Relaxed structures from a DFT study of interstitial H near the interface of amorphous La2O3 on amorphous HfO2

They can include metastable forms and reference structures, such as a clean host or a free molecule. Learned potentials proposed many of the starting structures, and made any amorphous part.

A periodic cell (HHf40La36O134, charge +1), relaxed in r2SCAN:
211
Lattice="11 0 0 0 11 0 0 0 24.8596" pbc="T T T"
La 1.976 9.172 0.108
La 1.224 4.715 0.327
O 4.425 6.156 0.293
O 8.273 2.163 0.366
Hf 9.666 7.127 0.353
O 0.583 7.37 0.866
La 7.61 10.552 0.92
O 0.702 10.833 0.871
La 4.365 1.94 1.113
O 8.853 8.532 1.441
O 0.316 3.039 1.494
La 7.573 4.365 1.475
O 5.9 8.578 1.574
O 9.494 5.639 1.719
O 2.896 8.557 2.065
O 6.014 0.6 2.258
O 3.736 3.808 2.364
La 4.037 6.017 2.858
La 0.752 0.8 2.973
O 3.248 0.846 3.114
O 6.378 5.722 3.056
La 4.559 9.795 3.239
O 9.481 0.153 3.387
La 7.696 7.717 3.424
La 0.805 7.973 3.351
O 8.154 3.478 3.541
La 10.591 4.288 3.68
O 1.581 5.868 3.753
La 7.567 1.236 4.013
O 0.963 2.593 4.534
La 3.453 2.785 4.532
O 9.736 7.847 4.462
O 6.608 9.43 4.517
O 1.108 10.04 4.487
O 4.28 4.949 5.047
O 3.874 8.195 4.983
O 5.759 2.264 5.264
La 6.606 4.513 5.29
La 9.877 10.084 5.692
O 7.326 6.668 5.817
O 9.997 4.381 5.87
O 8.495 0.933 6.198
La 2.61 6.409 6.323
La 2.654 10.477 6.252
O 0.685 7.692 6.489
La 9.61 6.578 6.619
La 5.678 8.232 6.551
O 2.819 1.936 6.74
La 0.471 2.636 6.896
O 5.069 10.462 7.128
O 0.566 10.883 7.205
La 6.563 1.233 7.408
O 1.655 4.573 7.637
O 9.111 8.845 7.644
O 6.462 3.549 7.934
O 4.336 5.854 7.885
O 3.076 8.699 7.852
La 3.91 3.52 8.236
La 0.656 8.842 8.54
O 9.597 6.057 8.95
O 5.921 8.12 9.111
O 0.471 2.414 9.31
La 4.376 9.98 9.392
O 7.4 0.244 9.522
O 4.474 1.398 9.533
La 7.683 4.844 9.541
La 8.064 8.932 9.679
La 0.57 4.965 9.887
La 3.981 6.638 9.971
O 1.702 7.104 10.017
O 2.099 10.337 10.008
La 9.705 0.995 10.141
O 2.882 4.074 10.346
O 10.247 9.628 10.399
O 9.037 3.339 10.508
La 2.139 1.475 10.643
O 5.855 4.134 11.109
La 6.136 1.809 11.262
O 3.928 8.612 11.584
O 7.88 5.894 11.776
La 1.313 8.866 11.768
O 8.369 1.181 12.106
O 0.105 1.367 12.185
O 3.844 1.649 12.35
O 7.63 9.527 12.299
O 0.921 4.652 12.403
O 4.407 5.915 12.354
O 10.795 7.105 12.356
La 3.142 3.931 12.74
La 9.589 3.272 12.827
Hf 6.35 5.154 12.82
La 8.671 7.662 13.081
O 7.179 3.306 13.323
Hf 4.238 7.722 13.335
O 2.035 10.697 13.253
O 6.027 0.767 13.574
O 2.236 7.485 13.584
Hf 8.035 10.968 13.572
O 6.234 7.187 13.683
Hf 0.746 6.165 13.801
Hf 3.867 0.37 13.974
Hf 0.4 0.598 14.081
O 9.868 9.895 14.095
O 9.591 1.552 14.523
O 5.22 4.366 14.485
O 4.449 9.455 14.451
O 1.367 2.263 14.615
O 10.592 4.559 14.716
O 7.897 5.822 14.843
Hf 6.283 2.457 14.934
O 2.392 5.02 14.876
O 10.324 7.244 15.021
O 4.209 1.963 15.078
O 7.667 8.951 15.408
O 4.467 7.067 15.504
O 7.505 0.748 15.619
Hf 6.563 7.098 15.759
Hf 1.128 3.694 15.945
O 2.761 10.863 15.945
O 8.059 3.291 16.047
Hf 9.751 8.935 16.031
Hf 4.116 4.877 16.118
Hf 9.402 5.453 16.142
O 10.992 0.005 16.173
Hf 3.973 9.088 16.436
O 5.158 0.021 16.568
Hf 9.294 1.452 16.617
O 5.454 3.011 16.875
O 2.903 3.412 16.869
O 0.399 5.656 16.897
Hf 6.889 10.23 16.916
O 8.696 7.2 17.045
Hf 3.785 1.518 17.179
O 10.707 2.863 17.164
O 5.93 5.564 17.206
O 2.233 8.358 17.172
O 5.799 8.46 17.26
O 8.837 10.452 17.439
Hf 1.463 10.327 17.543
O 3.335 6.024 17.635
O 10.848 8.928 17.721
Hf 7.118 3.645 17.855
O 8.761 4.874 18.028
O 1.877 1.338 18.082
O 7.953 1.816 18.205
Hf 1.428 6.595 18.302
O 3.516 10.244 18.304
O 1.428 4.507 19.013
Hf 4.818 6.228 18.966
O 6.362 10.384 19.006
O 10.162 1.024 19.245
O 4.635 1.651 19.156
Hf 0.593 2.619 19.169
Hf 8.899 6.499 19.184
O 8.46 8.481 19.235
Hf 9.872 9.979 19.318
O 6.839 6.474 19.645
O 0.957 10.223 19.564
H 7.052 10.813 19.577
O 10.847 6.969 19.652
O 4.446 4.534 19.831
O 7.045 3.422 19.861
Hf 4.405 10.769 19.997
O 2.72 6.626 20.096
O 4.758 7.945 20.062
Hf 6.68 8.516 20.181
O 9.961 3.344 20.3
Hf 8.486 1.902 20.363
O 8.367 10.736 20.686
O 1.723 2.604 20.849
Hf 5.27 2.83 20.79
Hf 2.425 4.666 20.836
O 3.143 9.646 21.211
O 9.053 5.86 21.288
O 10.297 9.157 21.259
O 5.745 9.955 21.37
O 0.641 5.227 21.503
Hf 1.201 9.941 21.496
O 6.722 1.669 21.629
O 4.108 1.044 21.658
O 7.544 7.915 21.818
Hf 10.791 7.027 21.949
Hf 3.593 7.616 21.861
O 3.739 3.491 22.027
Hf 10.126 4.044 22.279
O 6.126 4.218 22.305
O 9.11 2.19 22.395
O 1.512 8.113 22.432
Hf 7.355 5.909 22.517
Hf 8.53 9.578 22.533
O 2.969 5.829 22.613
O 1.075 0.451 22.689
O 5.369 6.662 22.67
Hf 2.48 2.012 22.828
Hf 4.992 10.69 23.129
O 0.657 3.14 23.364
O 8.406 4.373 23.43
O 9.664 8.096 23.373
Hf 7.259 2.547 23.497
Hf 4.512 4.754 23.623
O 4.114 8.799 23.647
O 10.6 5.759 23.658
O 6.695 9.427 23.818
O 9.051 10.768 23.93
O 3.363 0.557 24.122
O 6.051 0.971 24.19
O 3.077 3.378 24.376
O 7.41 6.606 24.455
La 10.481 1.446 24.58
Hf 5.685 7.734 24.661
O 5.859 3.616 24.763

A periodic cell (HHf40La36O134, charge +1), relaxed in r2SCAN:
211
Lattice="11 0 0 0 11 0 0 0 24.8596" pbc="T T T"
La 1.985 9.172 0.097
La 1.262 4.717 0.342
O 4.452 6.184 0.295
O 8.303 2.195 0.383
Hf 9.685 7.128 0.364
O 0.61 7.355 0.876
La 7.638 10.572 0.945
O 0.729 10.838 0.885
La 4.365 1.967 1.11
O 0.336 3.046 1.506
La 7.582 4.382 1.5
O 8.901 8.54 1.47
O 5.927 8.596 1.59
O 9.502 5.655 1.753
O 2.905 8.56 2.061
O 6.01 0.627 2.264
O 3.691 3.833 2.356
La 4.037 6.045 2.857
La 0.741 0.803 2.986
O 3.238 0.858 3.138
O 6.369 5.737 3.064
La 4.561 9.807 3.229
La 0.779 7.98 3.326
O 9.461 0.161 3.404
La 7.7 7.726 3.434
O 8.136 3.48 3.562
La 10.587 4.3 3.69
O 1.568 5.889 3.778
La 7.536 1.24 4.044
La 3.423 2.808 4.528
O 9.735 7.847 4.494
O 6.612 9.45 4.516
O 1.091 10.031 4.494
O 0.941 2.595 4.552
O 4.263 4.951 5.046
O 3.883 8.191 4.967
O 5.73 2.265 5.298
La 6.589 4.523 5.309
La 9.861 10.084 5.688
O 7.312 6.687 5.821
O 9.974 4.385 5.878
O 8.48 0.933 6.232
La 2.662 10.535 6.233
La 2.584 6.428 6.31
La 5.658 8.251 6.542
O 0.652 7.657 6.553
La 9.578 6.568 6.661
O 2.78 1.955 6.764
La 0.41 2.654 6.915
O 5.095 10.494 7.132
O 0.557 10.922 7.194
La 6.566 1.252 7.454
O 1.632 4.578 7.634
O 9.132 8.834 7.661
O 3.062 8.79 7.818
O 6.441 3.609 7.876
O 4.321 5.889 7.857
La 3.907 3.539 8.186
La 0.657 8.911 8.518
O 9.497 5.939 9.01
O 5.893 8.103 9.11
O 0.278 2.496 9.362
La 4.378 10.032 9.4
O 4.511 1.442 9.502
O 7.331 0.151 9.602
La 7.585 4.756 9.577
La 8.038 8.873 9.682
La 0.619 5.037 9.879
O 1.735 7.119 9.948
La 4.021 6.659 9.958
O 2.086 10.396 10.004
La 9.633 0.912 10.224
O 2.868 4.064 10.285
O 10.231 9.571 10.428
La 2.076 1.544 10.568
O 8.462 2.95 10.56
O 5.778 4.102 11.201
La 6.189 1.776 11.306
O 3.921 8.609 11.547
La 1.342 8.814 11.725
O 8.066 5.524 11.99
O 0.028 1.415 12.156
O 7.511 9.256 12.214
O 3.754 1.609 12.295
O 4.428 5.936 12.338
O 10.838 7.035 12.299
O 8.402 0.983 12.397
O 0.95 4.601 12.374
La 3.2 3.92 12.674
La 9.428 3.282 12.834
Hf 6.323 5.082 12.915
La 8.73 7.49 13.078
Hf 4.264 7.741 13.32
O 1.89 10.557 13.268
O 7.11 3.184 13.425
O 2.278 7.428 13.545
O 5.907 0.669 13.605
Hf 7.742 10.632 13.593
O 6.266 7.125 13.661
Hf 0.791 6.117 13.778
Hf 3.642 0.448 13.977
Hf 0.261 0.527 13.966
O 9.76 9.963 14.083
O 1.721 1.967 14.411
O 4.351 9.519 14.398
O 5.199 4.392 14.527
O 10.58 4.6 14.67
O 10.111 2.006 14.835
O 2.327 4.88 14.816
O 7.922 5.786 14.931
Hf 6.271 2.28 15.03
O 10.356 7.29 14.972
O 4.227 1.999 15.085
O 7.645 8.943 15.367
O 7.693 0.704 15.525
O 4.46 7.117 15.461
Hf 1.024 3.367 15.616
Hf 6.545 7.082 15.739
Hf 9.775 8.971 16.043
O 2.798 10.891 15.978
Hf 4.003 4.777 16.119
O 0.023 10.924 16.129
O 8.004 3.156 16.221
Hf 9.521 5.547 16.191
Hf 3.984 9.114 16.389
O 5.275 0.158 16.531
Hf 9.338 1.468 16.692
O 2.73 3.331 16.786
O 5.354 3.077 16.919
O 0.421 5.783 16.884
Hf 6.887 10.221 17.036
O 8.767 7.272 17.066
Hf 3.76 1.524 17.182
O 10.75 2.975 17.17
O 5.934 5.576 17.207
O 2.283 8.381 17.18
O 5.79 8.456 17.2
O 8.868 10.411 17.403
O 3.353 6.005 17.606
Hf 1.473 10.333 17.558
Hf 7.027 3.828 17.845
O 10.891 8.936 17.76
O 8.763 4.925 18.025
O 1.86 1.34 18.085
O 7.524 1.586 18.222
Hf 1.448 6.625 18.29
O 3.54 10.309 18.271
H 6.604 1.367 18.466
O 9.974 1.164 18.901
O 1.454 4.561 19.023
Hf 4.816 6.282 18.962
O 6.296 10.276 18.995
O 4.729 1.663 19.136
Hf 0.632 2.705 19.107
Hf 8.93 6.552 19.206
O 8.51 8.532 19.266
Hf 9.845 10.068 19.305
O 6.862 6.524 19.61
O 0.875 10.428 19.579
O 10.89 6.962 19.671
O 7.105 3.415 19.815
O 4.515 4.552 19.801
Hf 4.511 10.769 19.956
O 2.794 6.644 20.077
O 4.799 7.979 20.081
Hf 6.708 8.603 20.178
O 10.023 3.294 20.334
Hf 8.501 1.899 20.444
O 1.777 2.637 20.815
Hf 5.302 2.857 20.799
Hf 2.465 4.697 20.833
O 8.589 10.832 20.818
O 3.164 9.668 21.146
O 10.362 9.115 21.241
O 9.091 5.864 21.289
O 5.792 9.967 21.425
O 0.688 5.239 21.52
Hf 1.232 9.969 21.468
O 4.17 1.073 21.646
O 6.754 1.713 21.652
O 7.615 7.95 21.824
Hf 10.847 7.051 21.948
Hf 3.642 7.666 21.857
O 3.778 3.524 22.018
Hf 10.162 4.074 22.299
O 6.161 4.257 22.296
O 9.123 2.221 22.425
O 1.568 8.135 22.423
Hf 7.395 5.954 22.522
O 3.022 5.864 22.594
Hf 8.611 9.583 22.558
O 1.104 0.462 22.679
O 5.417 6.705 22.686
Hf 2.513 2.033 22.798
Hf 5.03 10.729 23.14
O 0.688 3.145 23.362
O 8.432 4.408 23.445
O 9.758 8.124 23.403
Hf 7.28 2.587 23.53
Hf 4.543 4.794 23.616
O 10.633 5.764 23.67
O 4.14 8.839 23.652
O 6.733 9.453 23.85
O 9.093 10.775 23.977
O 3.384 0.598 24.114
O 6.081 1.006 24.212
O 3.108 3.408 24.357
O 7.456 6.647 24.466
La 10.515 1.459 24.586
Hf 5.719 7.769 24.663
O 5.879 3.65 24.771

A periodic cell (HHf40La36O134, charge -1), relaxed in r2SCAN:
211
Lattice="11 0 0 0 11 0 0 0 24.8596" pbc="T T T"
La 2.009 9.19 0.078
La 1.262 4.698 0.306
O 4.429 6.182 0.294
Hf 9.702 7.124 0.349
O 8.327 2.158 0.471
O 0.62 7.379 0.86
La 7.626 10.568 0.931
O 0.744 10.826 0.894
La 4.389 1.951 1.109
O 0.354 3.036 1.52
La 7.602 4.397 1.519
O 8.909 8.525 1.466
O 5.928 8.589 1.593
O 9.535 5.65 1.747
O 2.917 8.567 2.066
O 6.026 0.608 2.316
O 3.712 3.821 2.376
La 4.04 6.021 2.839
La 0.773 0.807 2.975
O 3.257 0.839 3.146
O 6.38 5.736 3.073
La 4.58 9.798 3.243
La 0.798 7.99 3.306
O 9.507 0.154 3.429
La 7.715 7.723 3.422
O 8.177 3.514 3.588
La 10.637 4.298 3.686
O 1.589 5.899 3.771
La 7.597 1.266 4.015
O 0.991 2.595 4.549
La 3.47 2.779 4.539
O 9.749 7.849 4.477
O 6.629 9.413 4.54
O 1.113 10.027 4.486
O 4.282 4.955 5.044
O 3.881 8.215 5.011
O 5.775 2.264 5.269
La 6.594 4.522 5.326
La 9.882 10.078 5.696
O 7.34 6.663 5.837
O 10.053 4.382 5.887
O 8.494 0.928 6.211
La 2.662 10.455 6.244
La 2.616 6.402 6.323
O 0.692 7.681 6.518
La 9.623 6.571 6.629
La 5.691 8.233 6.563
O 2.839 1.924 6.747
La 0.493 2.626 6.912
O 5.069 10.46 7.131
O 0.577 10.874 7.197
La 6.562 1.23 7.416
O 1.684 4.552 7.652
O 9.112 8.835 7.664
O 6.476 3.551 7.912
O 4.348 5.845 7.881
O 3.077 8.692 7.864
La 3.899 3.5 8.275
La 0.654 8.84 8.551
O 9.611 6.035 8.95
O 5.918 8.129 9.111
O 0.472 2.392 9.324
La 4.365 9.98 9.4
O 7.407 0.24 9.53
O 4.486 1.388 9.532
La 7.692 4.834 9.548
La 8.059 8.926 9.708
La 0.562 4.942 9.925
La 3.966 6.628 9.969
O 1.688 7.088 10.014
O 2.088 10.329 10.009
La 9.695 0.996 10.18
O 2.868 4.045 10.37
O 10.242 9.622 10.408
O 9.056 3.349 10.536
La 2.115 1.447 10.71
O 5.865 4.12 11.086
La 6.138 1.796 11.291
O 3.901 8.579 11.555
O 7.825 5.953 11.724
La 1.29 8.857 11.78
O 8.354 1.175 12.134
O 0.082 1.356 12.206
O 3.86 1.642 12.336
O 4.385 5.886 12.334
O 10.777 7.08 12.346
O 7.633 9.539 12.31
O 0.906 4.631 12.414
La 3.124 3.904 12.793
Hf 6.34 5.153 12.8
La 9.597 3.237 12.882
La 8.663 7.669 13.097
O 2.034 10.744 13.177
O 7.164 3.308 13.319
Hf 4.209 7.693 13.32
O 6.016 0.76 13.588
O 6.211 7.19 13.648
O 2.203 7.488 13.579
Hf 8.039 10.966 13.623
Hf 0.719 6.156 13.82
Hf 3.869 0.373 13.983
Hf 0.411 0.575 14.136
O 9.871 9.873 14.091
O 4.399 9.431 14.4
O 9.577 1.511 14.541
O 5.213 4.392 14.469
O 1.309 2.284 14.628
O 10.566 4.561 14.722
O 7.895 5.836 14.808
Hf 6.258 2.46 14.947
O 2.354 5.022 14.87
O 4.157 2.028 15.017
O 10.31 7.243 15.019
O 4.42 7.024 15.443
O 7.647 8.954 15.397
O 7.482 0.777 15.645
Hf 6.523 7.101 15.717
O 2.66 10.855 15.842
O 8.032 3.335 16.047
Hf 1.089 3.704 15.992
Hf 4.104 4.889 16.109
Hf 9.71 8.928 16.06
Hf 9.362 5.431 16.153
O 10.941 10.982 16.177
O 5.092 0.04 16.426
Hf 3.916 9.109 16.39
Hf 9.257 1.431 16.681
O 5.433 3.013 16.858
O 2.881 3.441 16.854
O 0.377 5.659 16.893
O 8.683 7.191 17.046
Hf 6.803 10.239 16.973
Hf 3.688 1.528 17.147
O 5.722 8.44 17.129
O 10.619 2.922 17.158
O 5.926 5.571 17.176
O 2.216 8.357 17.186
O 8.79 10.412 17.424
Hf 1.423 10.337 17.542
O 3.341 6.025 17.631
O 10.83 8.926 17.744
O 1.73 1.381 17.943
Hf 7.093 3.646 17.863
O 8.736 4.873 18.05
O 7.871 1.81 18.186
O 3.473 10.362 18.209
Hf 1.43 6.589 18.302
O 6.219 10.191 18.896
O 1.414 4.481 18.994
Hf 4.842 6.218 18.968
O 10.068 1.038 19.107
O 4.26 1.805 19.088
Hf 0.536 2.614 19.177
Hf 8.889 6.506 19.2
O 8.489 8.483 19.255
Hf 9.841 10.006 19.333
O 6.861 6.496 19.621
O 0.921 10.326 19.551
O 10.87 6.941 19.658
O 4.486 4.532 19.837
O 7.032 3.405 19.884
Hf 4.539 10.891 19.898
H 6.087 1.097 20.057
O 2.723 6.617 20.071
O 4.809 7.883 20.11
Hf 6.687 8.617 20.168
O 9.902 3.274 20.318
Hf 8.367 1.828 20.409
O 1.697 2.585 20.841
Hf 5.298 2.735 20.755
Hf 2.463 4.643 20.801
O 8.452 10.734 20.798
O 3.192 9.651 21.091
O 10.364 9.122 21.248
O 9.085 5.847 21.299
Hf 1.273 9.941 21.45
O 5.772 9.967 21.403
O 0.675 5.191 21.498
O 4.152 1.045 21.682
Hf 3.643 7.658 21.834
O 7.591 7.936 21.819
O 6.784 1.773 21.89
Hf 10.851 7.01 21.931
O 3.757 3.476 22.009
Hf 10.138 4.021 22.273
O 6.147 4.288 22.342
O 1.572 8.119 22.415
O 9.165 2.182 22.468
Hf 7.385 5.95 22.53
O 3.027 5.833 22.565
Hf 8.591 9.559 22.552
O 1.135 0.411 22.696
O 5.406 6.718 22.712
Hf 2.515 2.008 22.817
Hf 5.058 10.741 23.133
O 0.692 3.127 23.374
O 9.734 8.068 23.373
O 8.45 4.408 23.468
Hf 7.295 2.625 23.608
Hf 4.535 4.78 23.589
O 4.143 8.851 23.64
O 10.663 5.746 23.666
O 6.737 9.442 23.843
O 9.118 10.715 23.996
O 3.398 0.582 24.143
O 6.077 0.98 24.306
O 3.116 3.386 24.369
O 7.442 6.635 24.485
La 10.506 1.436 24.57
Hf 5.702 7.758 24.656
O 5.874 3.658 24.827

A periodic cell (HHf40La36O134, charge -1), relaxed in r2SCAN:
211
Lattice="11 0 0 0 11 0 0 0 24.8596" pbc="T T T"
La 1.967 9.187 0.081
O 8.233 2.126 0.339
La 1.248 4.686 0.258
O 4.422 6.098 0.315
Hf 9.671 7.109 0.35
O 0.579 7.365 0.868
La 7.582 10.522 0.871
O 0.672 10.823 0.902
La 4.37 1.922 1.11
La 7.597 4.321 1.422
O 8.871 8.532 1.439
O 0.289 3.035 1.501
O 5.891 8.533 1.583
O 9.457 5.669 1.765
O 2.895 8.537 2.064
O 6.008 0.567 2.255
O 3.707 3.778 2.381
La 4.044 5.98 2.836
La 0.766 0.796 2.979
O 6.384 5.676 3.044
O 3.255 0.815 3.163
La 4.561 9.761 3.228
La 0.8 7.962 3.315
O 9.518 0.148 3.449
La 7.711 7.674 3.387
O 8.168 3.435 3.513
La 10.602 4.272 3.662
O 1.586 5.874 3.788
La 7.571 1.199 4
O 0.981 2.591 4.549
La 3.466 2.764 4.548
O 9.738 7.832 4.465
O 6.624 9.388 4.505
O 1.111 10.009 4.484
O 4.296 4.933 5.047
O 3.881 8.201 5.013
O 5.78 2.241 5.262
La 6.63 4.488 5.259
La 9.881 10.057 5.69
O 7.335 6.638 5.812
O 9.988 4.357 5.859
O 8.479 0.895 6.199
La 2.66 10.454 6.234
La 2.615 6.396 6.313
O 0.686 7.67 6.515
La 5.707 8.226 6.542
La 9.619 6.554 6.617
O 2.83 1.922 6.756
La 0.485 2.627 6.909
O 5.082 10.455 7.121
O 0.572 10.865 7.196
La 6.572 1.225 7.418
O 1.667 4.553 7.637
O 9.096 8.811 7.667
O 6.474 3.541 7.925
O 4.332 5.852 7.89
O 3.06 8.717 7.858
La 3.922 3.508 8.256
La 0.656 8.834 8.549
O 9.638 6.001 8.938
O 5.914 8.138 9.099
O 0.475 2.399 9.331
La 4.364 9.989 9.385
O 7.43 0.246 9.546
O 4.505 1.39 9.532
La 7.709 4.82 9.542
La 8.054 8.921 9.71
La 0.589 4.953 9.922
La 3.992 6.64 9.976
O 1.715 7.101 10.02
O 2.085 10.345 10.019
La 9.72 0.982 10.205
O 2.896 4.05 10.356
O 10.244 9.599 10.42
O 9.045 3.333 10.565
La 2.147 1.473 10.69
O 5.879 4.122 11.102
La 6.181 1.798 11.294
O 3.929 8.611 11.574
O 7.801 6.024 11.67
La 1.31 8.876 11.786
O 8.394 1.166 12.167
O 0.127 1.355 12.22
O 3.89 1.637 12.339
O 4.412 5.911 12.341
O 10.816 7.07 12.338
O 7.656 9.541 12.331
O 0.953 4.632 12.419
La 3.17 3.909 12.783
Hf 6.373 5.176 12.795
La 9.64 3.227 12.9
La 8.711 7.675 13.075
O 2.068 10.727 13.225
O 7.219 3.343 13.316
Hf 4.237 7.72 13.33
O 6.055 0.767 13.591
O 2.235 7.506 13.587
O 6.235 7.207 13.661
Hf 8.068 10.952 13.655
Hf 0.763 6.162 13.817
Hf 3.909 0.362 13.98
O 9.928 9.879 14.094
Hf 0.452 0.587 14.156
O 5.212 4.372 14.435
O 4.457 9.437 14.438
O 9.615 1.508 14.57
O 1.353 2.296 14.648
O 10.63 4.563 14.733
O 7.956 5.868 14.765
Hf 6.316 2.463 14.938
O 2.41 5.05 14.881
O 4.189 1.985 15.038
O 10.366 7.25 15.02
O 7.704 9.009 15.402
O 4.456 7.069 15.492
O 7.51 0.788 15.667
Hf 6.607 7.154 15.708
O 2.735 10.844 15.903
O 8.104 3.352 16.044
Hf 1.155 3.725 16.011
Hf 4.156 4.932 16.082
Hf 9.402 5.427 16.136
Hf 9.762 8.94 16.051
O 0.014 10.993 16.194
Hf 3.982 9.101 16.434
O 5.142 0.028 16.481
Hf 9.291 1.461 16.699
O 5.514 2.966 16.793
O 2.968 3.451 16.857
O 0.417 5.65 16.929
O 6.045 5.597 17.035
O 8.706 7.199 17.019
Hf 6.854 10.286 17.059
Hf 3.802 1.538 17.154
O 10.705 2.905 17.172
O 2.283 8.353 17.249
O 5.818 8.466 17.204
O 8.853 10.434 17.42
Hf 1.475 10.338 17.57
O 3.415 5.977 17.733
O 10.873 8.928 17.75
Hf 7.123 3.681 17.886
O 1.872 1.387 18.012
O 8.805 4.877 18.034
O 7.836 1.798 18.198
O 3.516 10.357 18.277
Hf 1.473 6.587 18.364
H 5.44 4.112 18.771
Hf 5.029 6.109 18.913
O 10.088 1.049 19.042
O 1.482 4.464 19.04
O 6.241 10.337 18.997
O 4.588 1.769 19.181
Hf 0.607 2.599 19.183
Hf 8.923 6.524 19.16
O 8.457 8.514 19.219
Hf 9.854 10.004 19.322
O 6.927 6.475 19.596
O 10.839 6.935 19.648
O 0.921 10.359 19.578
O 7.284 3.516 19.94
O 4.778 7.789 20.014
Hf 4.462 10.843 19.984
Hf 6.633 8.595 20.111
Hf 8.461 1.838 20.348
O 10.001 3.23 20.347
O 2.413 6.703 20.254
O 4.374 4.993 20.375
Hf 5.381 3.117 20.602
O 8.5 10.748 20.796
O 1.717 2.562 20.873
Hf 2.382 4.623 20.926
O 3.137 9.484 21.042
O 10.356 9.08 21.232
O 9.057 5.843 21.306
O 5.701 9.905 21.392
O 6.579 1.723 21.534
O 0.578 5.158 21.52
Hf 1.252 9.897 21.475
O 3.93 0.838 21.731
Hf 3.558 7.532 21.78
O 7.508 7.924 21.77
Hf 10.84 6.996 21.931
O 3.793 3.365 22.03
Hf 10.07 4.014 22.299
O 6.171 4.241 22.322
O 9.011 2.163 22.4
Hf 7.372 5.948 22.539
O 1.513 8.121 22.521
Hf 8.556 9.521 22.512
O 1.093 0.359 22.732
O 2.899 5.762 22.715
O 5.352 6.628 22.707
Hf 2.507 1.926 22.835
Hf 4.954 10.635 23.139
O 9.648 8.009 23.339
Hf 7.19 2.534 23.439
O 0.614 3.091 23.357
O 8.389 4.367 23.485
Hf 4.508 4.721 23.586
O 10.614 5.719 23.69
O 4.085 8.767 23.65
O 6.685 9.384 23.826
O 9.082 10.686 23.943
O 3.357 0.497 24.232
O 6.045 0.943 24.151
O 3.066 3.321 24.374
O 7.404 6.609 24.481
La 10.446 1.42 24.577
Hf 5.641 7.699 24.654
O 5.83 3.584 24.763
